Formula	Symmetry	Functional	Remark	Result
promethium plutonium bromide PmPuBr5	P21/m, monoclinic	r2SCAN+rVV10	-	net magnetic moment excluding 4f moments 6 μB per formula unit; magnetization excluding 4f moments 0.33 T
NiPd14Ga intermetallic	Amm2, orthorhombic	DFT-r2SCAN	-	electronic DOS at the Fermi energy 1.08 per eV per atom
potassium magnesium neptunium oxide K3MgNp2O9	P3m1, trigonal	r2SCAN+U	-	shortest Np–O distance 1.96 Å; shortest Mg–O distance 2.10 Å; shortest K–O distance 2.88 Å
Ta4Ir intermetallic	I4/m, tetragonal	DFT-r2SCAN	-	ε″ (interband, 0.5 eV) 120; ε″ (interband, 0.75 eV) 68; ε″ (interband, 1 eV) 54; ε″ (interband, 1.25 eV) 44; ε″ (interband, 1.5 eV) 33; ε″ (interband, 2 eV) 27
strontium fluoride SrF3	Cmcm, orthorhombic	r2SCAN shifted to the HSE06 gap	-	long-wavelength index of refraction 1.77; ion-clamped dielectric constant 3.15; real part of the complex refractive index at 589 nm 1.94; Δn (long-wavelength limit) 0.635; optical birefringence at 589 nm 0.913; Abbe number 4.8
AuPS4	P-1, triclinic	r2SCAN+rVV10	-	principal EFG component V_zz at the P site -1.60 ×10²¹ V/m²; EFG asymmetry parameter η at the P site 0.36
Th3P4-type Nd3Se4	-	DFT-HSE06	4f levels left out	calculated bandgap 0.00 eV
copper gallium chloride CuGaCl4	Pna21, orthorhombic	DFT-r2SCAN	-	copper 3d occupation number per atom 9.8; VBM-referenced center of mass of the occupied Cu 3d partial DOS -0.37 eV; gallium 4s occupation number per atom 0.9; VBM-referenced center of mass of the occupied Ga 4s partial DOS -9.72 eV; gallium 4p occupation number per atom 1.5; chlorine 3p occupation number per atom 5.4